{"formula": "Hf3Ge3N8", "sg": "R3, #146", "case": "substitutional carbon on the nitrogen site (next to 3 Hf), 6.25% C", "xc": "HSE06@PBE", "calculated energy gap between occupied and unoccupied states [eV]": 1.513}
{"formula": "As2SbTe3", "sg": "P3m1, #156", "case": "substitutional iodine on the tellurium site (site 6 of 6), 1 in 18", "xc": "r2SCAN+D3(BJ)", "calculated energy gap between occupied and unoccupied states [eV]": 0.000}